We ran r2SCAN+rVV10 on AlN:Ca (layered hexagonal, planarity enforced, Ca = 18.8% of cations, compensating V_N = 6.25% of N sites) (zero external stress, random alloy modelled by one Al39Ca9N45 SQS) and found that its effective coordination number of Al is 4.0, its average bond length of Al is 1.930 Å, its effective coordination number of Ca is 3.9, its average bond length of Ca is 2.253 Å, its effective coordination number of N is 3.8 and its average bond length of N is 1.943 Å.
We ran r2SCAN+rVV10 on AlN (wurtzite, anion-site occupancy: C 2.08%, O 2.08%) (Al48CN46O supercell, zero stress) and found that its effective coordination number of Al is 4.0, its average bond length of Al is 1.890 Å, its effective coordination number of N is 4.0, its average bond length of N is 1.889 Å, its effective coordination number of C is 4.7 and its average bond length of C is 1.960 Å.
When tetragonal P42/nmc ZrO2 co-doped with Al on 6.25% of cation sites and F on 3.12% of anion sites (zero external stress, random alloy modelled by one Zr30Al2O62F2 SQS) is calculated with r2SCAN+rVV10, the effective coordination number of Al is 4.5, the average bond length of Al is 1.850 Å, the effective coordination number of Zr is 6.5, the average bond length of Zr is 2.143 Å, the effective coordination number of O is 3.2 and the average bond length of O is 2.118 Å.
When wurtzite AlN with Mg on 8.33% of the cation sites and Si on 8.33% of the cation sites ((0001) film at +2% biaxial strain, one quasi-random Al40Mg4Si4N48 cell) is calculated with r2SCAN+rVV10, the effective coordination number of Al is 3.9, the average bond length of Al is 1.904 Å, the effective coordination number of Mg is 4.0, the average bond length of Mg is 2.049 Å, the effective coordination number of Si is 3.9 and the average bond length of Si is 1.793 Å.
We ran r2SCAN+rVV10 on wurtzite AlN alloyed with B at 4.17% of the cation sites ((0001) thin film under +1% biaxial strain, one quasirandom Al46B2N48 supercell) and found that its effective coordination number of Al is 4.0, its average bond length of Al is 1.895 Å, its effective coordination number of B is 4.0, its average bond length of B is 1.673 Å, its effective coordination number of N is 3.9 and its average bond length of N is 1.879 Å.
We ran r2SCAN+rVV10 on Zn and Hf co-doped wurtzite AlN (16.7% and 16.7% of cation sites, respectively) ((0001) thin film under 0% biaxial strain, one quasirandom Al32Zn8Hf8N48 supercell) and found that its effective coordination number of Al is 3.9, its average bond length of Al is 1.898 Å, its effective coordination number of Zn is 3.9, its average bond length of Zn is 2.036 Å, its effective coordination number of Hf is 4.0 and its average bond length of Hf is 2.043 Å.
When monoclinic (P21/c) ZrO2 with Al on 6.25% of the cation sites, compensating vacancies on 1.56% of the O sites and uncompensated vacancies on 3.12% of the O sites (stress-free, one quasi-random Zr30Al2O61 cell) is calculated with r2SCAN+rVV10, the effective coordination number of Al is 5.2, the average bond length of Al is 1.914 Å, the effective coordination number of Zr is 6.4, the average bond length of Zr is 2.134 Å, the effective coordination number of O is 3.3 and the average bond length of O is 2.117 Å.
When rock salt Al0.75Sc0.25N with Zn on 8.33% of the cation sites and O on 8.33% of the anion sites (stress-free, one quasi-random Al32Sc12Zn4N44O4 cell) is calculated with r2SCAN+rVV10, the effective coordination number of Al is 5.8, the average bond length of Al is 2.052 Å, the effective coordination number of Sc is 5.9, the average bond length of Sc is 2.157 Å, the effective coordination number of Zn is 5.7 and the average bond length of Zn is 2.148 Å.
When Ca and Ti co-doped wurtzite AlN (8.33% and 8.33% of cation sites, respectively) (zero external stress, random alloy modelled by one Al40Ca4Ti4N48 SQS) is calculated with r2SCAN+rVV10, the effective coordination number of Al is 3.9, the average bond length of Al is 1.896 Å, the effective coordination number of Ca is 4.0, the average bond length of Ca is 2.240 Å, the effective coordination number of Ti is 4.0 and the average bond length of Ti is 1.937 Å.
When rutile-structured TiO2 with 2 aluminum substituted for titanium and 1 missing oxygen atom per 12 formula units (most stable of the arrangements considered, mechanically free, symmetry Pm) is calculated with r2SCAN+rVV10 (remark: not checked against measurements), the effective coordination number of Al is 4.9, the max. Al displacement from ideal site is 0.24 Å and the max. O displacement from ideal site is 0.30 Å.
We ran r2SCAN+rVV10 on Be and Ge co-doped wurtzite AlN (25% and 25% of cation sites, respectively) (zero external stress, random alloy modelled by one Al24Be12Ge12N48 SQS) and found that its effective coordination number of Al is 3.9, its average bond length of Al is 1.876 Å, its effective coordination number of Be is 3.8, its average bond length of Be is 1.794 Å, its effective coordination number of Ge is 3.9 and its average bond length of Ge is 1.861 Å.
We ran r2SCAN+rVV10 on NaCl-type Al0.75Sc0.25N with Si on 18.8% of cation sites, compensated by 6.25% cation-site vacancies (zero external stress, random alloy modelled by one Al24Sc12Si9N48 SQS) and found that its effective coordination number of Al is 5.5, its average bond length of Al is 2.029 Å, its effective coordination number of Sc is 5.7, its average bond length of Sc is 2.153 Å, its effective coordination number of Si is 4.9 and its average bond length of Si is 1.881 Å.